## bare Co(0001) surface, reaction Ru(EtCp)2 → C14H17Ru* + H* (by C-H scission; Ru(EtCp)2 = bis(ethylcyclopentadienyl)ruthenium) at a full inhibitor layer of ethanol (bound by EtOH → C2H5O* + ½ H2; 5.4 per nm²), less one molecule per cell,, in-plane cell area 1.47 nm², pressure of the gas 10 Pa
transition-state theory on rev-vdW-DF2//r²SCAN+rVV10 results
remark: not checked against measurements; an unconfirmed saddle; the reference layer relaxed to a lower form; with estimated vibrations
Arrhenius activation energy of the reaction from the adsorbed state at 250 °C: 1.24 eV
log10 of the forward rate constant from the adsorbed state (s⁻¹) at 250 °C: 1.1
base-10 logarithm of the reverse rate coefficient in s⁻¹ at 250 °C: 6.1
log10 of the reactive sticking coefficient at 250 °C: -13.6